{"formula": "fluorinated α-Al2O3(0001), with 10.2 F per nm²", "case": "reaction Al* + F* + HCOOH(g) → Al(HCOO)* + HF(g) at a top Al atom (originally bonded to 3 F and 3 O), in a rebuilt form of the surface, 1.37 nm² cell", "xc": "ωB97M-V//r²SCAN+rVV10", "remark": "not checked against measurements; the starting site has a lower form; the surface has many rebuilt forms, and lower ones may exist", "reaction energy ΔE for taking up the ligand [eV]": -0.93}
{"formula": "gaseous InCl2(dmp)⁻", "case": "doublet, anion of: dichloro(3-dimethylaminopropyl)indium", "xc": "ωB97X-D3(BJ)", "net Hirshfeld charge on the In atom [e]": 0.23, "lowest Hirshfeld partial charge on any Cl atom [e]": -0.48, "highest Hirshfeld charge on any Cl atom [e]": -0.43, "Hirshfeld charge on the 3-dimethylaminopropyl ligand [e]": -0.32, "Hirshfeld spin population ρ_spin(In)": 0.65, "minimum Hirshfeld atomic spin population ρs(Cl)": 0.06}
{"formula": "O vacancy near the interface of amorphous SiO2 on rutile SnO2(101)", "case": "0.3 Å into the rutile SnO2 from interface 1, total charge +1, reaction: H in the O vacancy → the vacancy + H on a nearby anion", "xc": "HSE06 + transition-state theory with a kT/h prefactor", "remark": "one path at one site in one model; not checked against measurements", "lg(kf/s⁻¹), ZPE-corrected, at 125 °C": 2.3, "lg(kf/s⁻¹), ZPE-corrected, at 400 °C": 6.9}
{"formula": "monoclinic HfO2", "sg": "P21/c", "case": "Mo on Hf's site, net spin 2 μB at charge -2 and 1 μB at charge -3", "xc": "HSE", "remark": "one charge is never the lowest (negative U); from an extrapolated curve; such values missed their lab check", "lattice relaxation energy in charge state -3, starting from the relaxed structure of charge state -2 [eV]": 1.22, "Huang–Rhys factor on the q = -3 potential energy surface, starting from the q = -2 structure": 40}
{"formula": "Si0.5Ge0.5(100)-(2×1), one Cl on each dimer atom, with 0.8 Cl nm⁻² subsequently substituted by F", "case": "reaction Cl(surface) + HF(g) → F(surface) + HCl(g), in-plane supercell area: 1.23 nm2", "xc": "(RPA+rSE)@PBEsol//r²SCAN+rVV10", "remark": "r2SCAN+rVV10 missed its lab check on metals; one random arrangement of the alloy", "mean differential reaction energy over the range from zero to this coverage [eV]": -0.24}
{"formula": "As dangling bond backed by one As atom, one Ga atom and one In atom near the Al2O3 interface with the As-terminated (001) face of In0.5Ga0.5As", "case": "1.3 Å into the In0.5Ga0.5As from interface 1, the upper As-terminated (001) face of In0.5Ga0.5As against Al2O3, total charge 0, reaction: As• + H2O → As-OH + H", "xc": "r²SCAN", "remark": "one path at one site in one model; the released atom ends up bonded, not free; an end point may not be fully relaxed; the path dips below its start; not checked against measurements", "ΔE_rxn [eV]": 1.43}
{"formula": "gaseous Ni(MeCp)", "case": "name: (methylcyclopentadienyl)nickel", "xc": "ωB97M-V without VV10//ωB97X-D3(BJ)", "dipole moment [D]": 2.30}
{"formula": "(CH3)3CN_ads on molybdenum (110)", "xc": "rev-vdW-DF2", "Bader charge on the adsorbate (net) [e]": -0.93, "work function change upon adsorption at one adsorbate per 1.12 nm² [eV]": -0.55, "highest harmonic wavenumber of the adsorbate [cm-1]": 3008}
{"formula": "H-Si(111) surface with each top Si atom singly terminated", "case": "etch step (*Si)SiH(OH)2 + HF(g) → *SiH + SiHF(OH)2(g) (HF breaking the last Si-Si back bond), lateral cell size: 1.15 nm²", "xc": "HSE06-D3(BJ)//r²SCAN+rVV10", "remark": "not checked against measurements", "reactant adsorption energy (negative if bound) [eV]": -0.44, "overall reaction energy (isolated reactants to isolated products) [eV]": -1.12, "energy change on forming the adsorbed products from the separated reactants [eV]": -1.40, "desorption energy of the gas-phase product [eV]": 0.28}
{"formula": "bare Cu(111)", "case": "O atom (bonded to C; O-C 1.17 Å; one of 2 alike) of intact adsorbed tricarbonyl(1,3-cyclohexadiene)ruthenium, coverage 1.14 per nm²", "xc": "RPBE ΔSCF on r²SCAN+rVV10 geometries", "remark": "not checked against measurements; at best metastable, as a reacted form is lower", "core-level O 1s binding-energy shift (relative to O bonded to C in gaseous Ru(chd)(CO)3, after adding the adsorbate-free surface's work function) [eV]": -2.68}
{"formula": "the aqueous equilibrium [Co(H2O)6]²⁺ + NH3 ⇌ [Co(NH3)(H2O)5]²⁺ + H2O", "xc": "PBE0-D3(BJ)/SMD//B3LYP-D4 with 12 explicit outer waters", "remark": "the same calculation in ωB97M-V/SMD missed its lab check; the method's mean absolute error on like measurements is 2.2 log units", "lg K for complex formation at 25 °C": 5.6}
{"formula": "gas-phase reaction Al(CH3)2Cl → Al(CH3)Cl + CH3", "xc": "r²SCAN+rVV10//PBE0-D3(BJ)", "remark": "not checked against measurements", "enthalpy change for the reaction at 298 K [kJ/mol]": 320.7}
{"formula": "adsorbate-free W(110) surface", "case": "ordered monolayer of the thiol C2H6S (R-SH → RS* + ½ H2, R = ethyl), 4.04 molecules/nm², 2 per cell", "xc": "rev-vdW-DF2", "remark": "this kind of calculation missed its lab check", "monolayer thickness (top atom of the uncoated surface to top atom of the molecules, excluding H) [Å]": 3.8}
{"formula": "interstitial F in amorphous In-Ga-Zn oxide (In:Ga:Zn = 1:2:1)", "case": "mean over 3 sites with 1 In + 1 Ga + 1 Zn around the defect's anion, Fermi level at the conduction band minimum, against ½F2", "xc": "HSE", "remark": "a learned potential made the glass; not checked against measurements", "defect formation energy E^f[X^q] for q = -1 [eV]": -2.97}
{"formula": "substrate-free ultrathin film of anatase-type TiO2 (parent space group I41/amd, (112) orientation, 6 cation layers)", "case": "1 O adsorbed as peroxide per 29 Å² cell on each surface", "xc": "one-shot HSE06 on r²SCAN+rVV10 orbitals and geometries", "remark": "this method missed its lab check; the k-mesh can miss a band edge", "mean bulk-based ionization potential (IP) of the top and bottom surfaces [eV]": 8.96}
{"formula": "the gas-phase dissociation ZnH(NEt2) → Zn(NEt2) + H", "xc": "r²SCAN-D4//ωB97X-D3(BJ)", "remark": "not checked against measurements", "dissociation energy at 0 K [eV]": 3.44}
{"formula": "interstitial oxygen in amorphous indium gallium oxide (In:Ga = 2:1)", "case": "averaged across sites", "xc": "HSE06 (relaxed in HSE06)", "remark": "a learned potential made the glass; not checked against measurements, and a related check on crystals missed; the RPA puts such levels lower in energy", "(0/-2) CTL below the CBM [eV]": 0.80}
{"formula": "Ru(0001) (clean surface)", "case": "reaction HfCp(NMe2)3 → C11H22HfN3* + H* (by C-H scission; HfCp(NMe2)3 = (cyclopentadienyl)tris(dimethylamido)hafnium) at a full inhibitor layer of ethanol (bound by EtOH → C2H5O* + ½ H2; 5.7 per nm²), A = 1.57 nm², P = 10 Pa", "xc": "transition-state theory on optB88-vdW//r²SCAN+rVV10", "remark": "not checked against measurements; a product has no bond to the surface, and might desorb; an unconfirmed saddle; assumes that the H is carried off; the inhibitors move aside, over an unknown barrier; with estimated vibrations", "log10(r_net / s⁻¹) per site at 150 °C, competing reactions neglected": -16.8, "log10(r_net / s⁻¹) per site at 250 °C, competing reactions neglected": -14.9, "log10(r_net / s⁻¹) per site at 350 °C, competing reactions neglected": -13.6}
{"formula": "otherwise H-saturated 4H-SiC(000-1)", "case": "reaction BH2* → BH* + H* (decomposition of an adsorbed fragment; the group's H moves to a surface C atom that is two bonds from its site) at two neighbouring top atoms (C-BH2 and bare C), 0.98 nm² simulation cell", "xc": "ωB97M-V//r²SCAN+rVV10", "remark": "r2SCAN+rVV10 missed its lab check on barriers", "barrier height [eV]": 1.28, "reverse barrier height Eb,rev [eV]": 1.30}
{"formula": "Al0.25Ga0.75N capped with Si3N4 on its polar surfaces", "case": "Al atom (bonded to 1 H at 1.60 Å and 3 N at 1.91 to 1.92 Å; 0.7 Å into the Al0.25Ga0.75N from the interface at the metal face (0001) of Al0.25Ga0.75N) in a stack", "xc": "HSE06 ΔSCF", "remark": "atoms' shifts narrowly missed their lab check; one small model of the interface; the frozen core made Al's shifts 12% off in test molecules", "Al 2p XPS peak shift toward higher binding energy from the average position inside the Al0.25Ga0.75N [eV]": -0.28}
{"formula": "Si dangling bond (backed by three O) near the interface of SiO2 on Si(001) under 1.5% biaxial tension", "case": "3.6 Å into the amorphous SiO2 from interface 2, total charge 0, reaction: Si• + H2 → Si-H + H", "xc": "r²SCAN+rVV10 + transition-state theory with a kT/h prefactor", "remark": "one path at one site in one model; the same calculation in HSE06 missed its lab check", "lg(kf/s⁻¹), ZPE-corrected, at 125 °C": 8.3, "lg(kf/s⁻¹), ZPE-corrected, at 400 °C": 10.4}
{"formula": "LiRh3", "sg": "Imm2", "case": "r2SCAN structure, axes a < c < b", "xc": "GGA-PBEsol", "ballistic-limit conductance per cross-sectional area, current crossing the (111) plane [×10¹⁵ S/m²]": 1.30}
{"formula": "breakdown of Rh(CH2CHCH2)(CO)2 already adsorbed on rhodium (211) into Rh(CH2CHCH2)(CO)* and CO*", "xc": "r²SCAN+rVV10//rev-vdW-DF2", "remark": "this method puts whole depositions too far uphill; the slab's lower magnetic state isn't used", "reaction energy at infinite separation of the adsorbed species [eV]": -0.43}
{"formula": "amorphous oxide of In and Zn in the atomic ratio 5:1", "case": "O atom (bonded to 4 In at 2.15 to 2.31 Å) (the lower in coupling of 2 such), melt-quench model no. 1, without defects", "xc": "r²SCAN", "remark": "such values missed their lab check; a learned potential made the glass; the sign means little, as η is near 1", "C_Q(¹⁷O) [MHz]": 2.39, "asymmetry ηQ of the quadrupole coupling tensor": 0.96}
{"formula": "amorphous InGaZnO4 generated with a cooling rate of 3 K/ps", "case": "Zn atom (neighbours O at 1.95, 2.03, 2.04, 2.09 and 2.30 Å; nearest metal Zn at 2.76 Å; 5.06 Å from the defect) at an O vacancy holding one H (charge 0; as H on metal; the missing O was bonded to 1 In, 1 Ga and 1 Zn; nearest metals Ga at 2.0 Å, In at 2.0 Å, Zn at 2.1 Å, Zn at 2.8 Å and Ga at 3.0 Å)", "xc": "LAK on r²SCAN geometries", "remark": "not checked against measurements; a learned potential made the glass; it may ionize in a larger cell; the isotropic part lacks core polarization; this form is never the stable one in HSE06", "isotropic HFCC of ⁶⁷Zn [MHz]": 27.7, "⁶⁷Zn hyperfine principal value (smallest in magnitude) [MHz]": 26.7, "principal value of A(⁶⁷Zn) with the second-largest magnitude [MHz]": 27.1, "⁶⁷Zn hyperfine principal value (largest in magnitude) [MHz]": 29.4}
{"formula": "gas-phase reaction Si(nPr)Cl3 + NH3 → Si(nPr)Cl2(NH2) + HCl", "xc": "ωB97M(2)//PBE0-D3(BJ)", "ΔH(298 K) of reaction [kJ/mol]": 26.8}
{"formula": "In(OH)2(H2O)-SbH2 + Br2 reaction in water (In–Sb bond oxidation, cluster model of InSb)", "case": "3 further explicit waters, etchant at 1 mol/L", "xc": "LC-ωPBE-D3(BJ)/SMD//B3LYP-D4", "remark": "this method missed its lab check; includes the metal's uptake of water; the metal may hold too few waters", "Gibbs free energy of association of the separated reactants into the reactant complex at 25 °C [kJ/mol]": 30.1, "product-complex free energy at 25 °C, referenced to the free reactants [kJ/mol]": -285.8}
{"formula": "Cu_Ni at the (101) twin boundary of MnP-type NiSi", "case": "one impurity atom per 1.01 nm²", "xc": "GGA-PBEsol", "remark": "not checked against measurements", "energy of the solute at its most stable segregation site minus that on a substitutional site in bulk NiSi [eV]": -0.45}
{"formula": "product complex of the gas-phase silylation Al(N(CH3)2)3 + SiH4 → Al(N(CH3)2)2(SiH3) + HN(CH3)2", "case": "spin multiplicity 1", "xc": "ωB97X-D3(BJ)", "ΔS(298 K, 1 bar) relative to separated reactants [J/(mol K)]": -122.6, "net Hirshfeld charge on the first reactant moiety [e]": 0.08}
{"formula": "reaction Co(NO)* → Co* + NO* on Al/Co-terminated CoAl(110)", "xc": "harmonic transition-state theory on r²SCAN+rVV10//rev-vdW-DF2", "remark": "the same calculation in rev-vdW-DF2 missed its lab check on barriers; the energy of spin polarization is rev-vdW-DF2's; the program warned about an electronic state; the saddle has no imaginary mode on a rigid slab; may be too high, as its change with spin is borrowed; an earlier saddle may be higher; the slab's lower magnetic state isn't used", "base-10 logarithm of the per-site reverse rate constant in s⁻¹ at 300 °C and unit coverages": 10.4}
{"formula": "amorphous Si3N4 with 4.3 NH2 and 4.3 NH per nm²", "case": "reaction N-H* + SiH3Me → N-SiH2Me* + H2 (SiH3Me = methylsilane), 1.16 nm² cell, gas at 10 Pa", "xc": "transition-state theory on ωB97M-V//r²SCAN+rVV10", "remark": "r2SCAN+rVV10 missed its lab check on sticking probabilities; its edge-sharing tetrahedra may be unusually reactive; one patch of a glass that a learned potential made; the slab has a lower form", "log10(r_net / s⁻¹) per site at 150 °C, competing reactions neglected": -14.6, "log10(r_net / s⁻¹) per site at 250 °C, competing reactions neglected": -11.9, "log10(r_net / s⁻¹) per site at 350 °C, competing reactions neglected": -10.2, "log10(r_net / s⁻¹) per site at 450 °C, competing reactions neglected": -8.8}
{"formula": "aqueous conversion of [In(CH3N5)(OH)2(H2O)3]⁺ (distorted octahedral, singlet, ligand bound by 1 ring N, protonated at ring N) to [In(CH2N5)(OH)(H2O)5]⁺ (pentagonal bipyramidal, singlet, ligand bound by 1 ring N)", "case": "balanced by liquid water; ligand, in any protonation state: 5-aminotetrazolate", "xc": "r²SCAN-D4/SMD//B3LYP-D4 with no outer waters", "remark": "not checked against measurements", "standard free energy change ΔG° at 25 °C [kJ/mol]": 13.8}